Computed values

Calculations on a surface Mo atom (bonded to H and 10 Mo; level with the adsorbate-free surface's top heavy atom; one of 3 alike) beside reacted SiH4 (split into SiH (on Mo) and 3 × H (on Mo)) on bare Mo(110) (coverage 0.89 per nm²) with r²SCAN ΔSCF on r²SCAN+rVV10 geometries (remark: its lab check passed, but had no case like this; other products may be lower) yield a Mo 3d5/2 core-level binding energy relative to EF (calibrated against one experimental peak) of 227.72 eV, a molybdenum 3d5/2 core-electron binding energy shift (ΔCEBE) from the same level in the substrate of -0.18 eV, an initial-state component of the Mo 3d5/2 binding energy shift with respect to the substrate line of -0.08 eV and a relaxation contribution to the Mo 3d5/2 chemical shift with respect to the substrate peak of -0.10 eV.